Simulation summary

Calculations on Ba2 Cr1 H7 [C2/c, no. 15] with DFT (r2SCAN) yield a magnetic moment of 0.0 μ_B/atom.
With DFT (r2SCAN), we obtain for Ag4Cu6F19 [I23] a magnetic moment of 0.0 μ_B/atom.
With DFT (r2SCAN), we obtain for Al1 Cr1 Cu1 [P4/nmm, no. 129] a magnetic moment of 0.0 μ_B/atom.
Calculations on Co1 In2 La6 Rh1 [P-1, no. 2] with DFT (r2SCAN) yield a magnetic moment of 0.0 μ_B/atom.
Calculations on Mn2 Pt3 Ta1 [P4/mmm, no. 123] with DFT (r2SCAN) yield a magnetic moment of 0.0 μ_B/atom.
With r²SCAN+U, we obtain for Ba1 O6 Pu1 Ti1 [P-31c, no. 163] a magnetic moment of 0.2 μ_B/atom.
With r²SCAN+rVV10, we obtain for PdCrTe6 [P-1] a magnetic moment of 0.0 μ_B/atom.
Calculations on Eu2 S3 Tl1 [P-3m1, no. 164] with r²SCAN+rVV10 yield a magnetic moment of 0.0 μ_B/atom.
Calculations on Nb1 Ni14 Sb1 [P4/mmm, no. 123] with DFT (r2SCAN) yield a magnetic moment of 0.0 μ_B/atom.
Calculations on Cl6 Cr1 Li1 Tl2 [P-3m1, no. 164] with r²SCAN+U+rVV10 yield a magnetic moment of 0.0 μ_B/atom.
With r²SCAN+U, we obtain for Fe1 Mg14 Mn1 O16 [Pmmm, no. 47] a magnetic moment of 0.0 μ_B/atom.
Calculations on ordered ScIn0.5Ga0.5 [Pmma, no. 51] with DFT (r2SCAN) yield a magnetic moment of 0.0 μ_B/atom.
Calculations on Ir3 La2 Mn1 P4 [P-4m2, no. 115] with DFT (r2SCAN) yield a magnetic moment of 0.0 μ_B/atom.
With r²SCAN+rVV10, we obtain for Nb2 Se2 Te4 W1 [R3m, no. 160] a magnetic moment of 0.0 μ_B/atom.
Calculations on Ca1 O6 Rh1 Sr2 [P21/c, no. 14] with DFT (r2SCAN) yield a magnetic moment of 0.0 μ_B/atom.
With DFT (r2SCAN), we obtain for Cr1 Rb1 S3 V1 [P21/m, no. 11] a magnetic moment of 0.0 μ_B/atom.
Calculations on Pd2 Y6 Zn1 [Immm, no. 71] with DFT (r2SCAN) yield a magnetic moment of 0.0 μ_B/atom.
Calculations on La3N2Se [Cmcm] with DFT (r2SCAN) yield a magnetic moment of 0.1 μ_B/atom.
With DFT (r2SCAN), we obtain for Ag2 Gd1 Se4 Y1 [Cmm2, no. 35] a magnetic moment of 0.0 μ_B/atom.
With r²SCAN+rVV10, we obtain for ordered La4Sb1.5P1.5 [C2, no. 5] a magnetic moment of 0.0 μ_B/atom.
Calculations on Ag1 Br6 Li1 Np1 [P-31c, no. 163] with r²SCAN+U yield a magnetic moment of 0.3 μ_B/atom.
With r²SCAN+U, we obtain for MgNiPuO6 [C2/c] a magnetic moment of 0.0 μ_B/atom.
Calculations on Ce1 Cs2 F6 Rb1 [P21/c, no. 14] with r²SCAN+U yield a magnetic moment of 0.1 μ_B/atom.
Calculations on B2 Fe1 Rh2 Ru3 Ti2 [P2/m, no. 10] with DFT (r2SCAN) yield a magnetic moment of 0.0 μ_B/atom. In the lab, B2 Fe1 Rh2 Ru3 Ti2 (P4/mbm) shows a saturation moment per atom of 0.17 μB (5 K, at 7 T).
Calculations on Eu1 Np1 O4 [R-3m, no. 166] with r²SCAN+U yield a magnetic moment of 1.3 μ_B/atom.
With DFT (r2SCAN), we obtain for CsCl-type LaHg a magnetic moment of 0.2 μ_B/atom.
With r²SCAN+rVV10, we obtain for Eu1 I4 K2 [Pbam, no. 55] a magnetic moment of 1.0 μ_B/atom.
Calculations on LiAg2CuCl6 [P1] with DFT (r2SCAN) yield a magnetic moment of 0.0 μ_B/atom.
With DFT (r2SCAN), we obtain for Cu1 F8 In1 Li2 [Cmmm, no. 65] a magnetic moment of 0.0 μ_B/atom.
With DFT (r2SCAN), we obtain for Cr1 Fe1 V2 [P4/mmm, no. 123] a magnetic moment of 0.1 μ_B/atom.
With r²SCAN+U, we obtain for Hf1 O3 Pu1 [Pnma, no. 62] a magnetic moment of 0.0 μ_B/atom.
With r²SCAN+U, we obtain for Fe2 O9 Sn1 Sr3 [P-3m1, no. 164] a magnetic moment of 0.5 μ_B/atom.